Simulation summary

Q: What does HSE06 give for W on Hf's site next to a vacancy of Zr in HfZrO4 (space group Pc) (polar orthorhombic phase, Hf and Zr in alternate (001) planes, charge -3, spin 1/2, about C1 symmetry, nucleus: Zr with 7 O at 2.03 to 2.26 Å, 3.75 Å from the atom with the most spin) (remark: hardly checked against measurements for such a metal; the isotropic part is numerically unsure by about 3 MHz; the isotropic part lacks core polarization)?
A: The ⁹¹Zr hyperfine interaction tensor eigenvalue closest to zero is -5.60 MHz, the intermediate-magnitude principal value of the ⁹¹Zr hyperfine tensor is -5.76 MHz and the ⁹¹Zr principal hyperfine coupling constant of largest magnitude is -8.25 MHz.

Q: What does HSE06 give for a nearest-neighbor Hf_Zr–Al_Zr pair in monoclinic zirconia (charge 0, spin 1/2, about C1 symmetry, nucleus: Zr with 7 O at 2.05 to 2.32 Å, 2.32 Å from the atom with the most spin) (remark: a lower, rearranged state exists; the isotropic part is numerically unsure by about 3 MHz; the isotropic part lacks core polarization)?
A: The ⁹¹Zr hyperfine interaction tensor eigenvalue closest to zero is 7.71 MHz, the intermediate-magnitude principal value of the ⁹¹Zr hyperfine tensor is 8.21 MHz and the ⁹¹Zr principal hyperfine coupling constant of largest magnitude is 9.66 MHz.

Q: What does HSE06 give for a nearest-neighbor Zr_Al–Y_Al pair in α-alumina (charge -1, spin 1, about C1 symmetry, nucleus: Zr with 6 O at 2.09 to 2.22 Å, part of the defect and with the most spin) (remark: hardly checked against measurements for such a metal; much of the isotropic part may be the PAW potential's error; the isotropic part is numerically unsure by about 3 MHz; the orbital term is left out, and may be large; the isotropic part lacks core polarization)?
A: The ⁹¹Zr hyperfine interaction tensor eigenvalue closest to zero is 40.2 MHz, the intermediate-magnitude principal value of the ⁹¹Zr hyperfine tensor is 73.3 MHz and the ⁹¹Zr principal hyperfine coupling constant of largest magnitude is 76.6 MHz.

Task: estimate the HSE06 result for a H_i center in ZrSiO4 (zirconium silicate) (space group I41/amd) (charge 0, spin 1/2, about C1 symmetry, nucleus: Zr with 8 O at 2.16 to 2.34 Å and 1 H at 2.53 Å, with the most spin) (remark: hardly checked against measurements for such a metal; this charge is never the stable one; much of the isotropic part may be the PAW potential's error; the isotropic part is numerically unsure by about 3 MHz; the orbital term is left out, and may be large; the isotropic part lacks core polarization).
Answer: ⁹¹Zr hyperfine interaction tensor eigenvalue closest to zero 128 MHz, intermediate-magnitude principal value of the ⁹¹Zr hyperfine tensor 139 MHz and ⁹¹Zr principal hyperfine coupling constant of largest magnitude 214 MHz